- RbTl3In2Br6 (C2/m): HSE06 calculated Eg^dir 2.65 eV, calculated SOC-corrected band gap 2.50 eV, calculated lowest direct bandgap including spin-orbit interaction 2.52 eV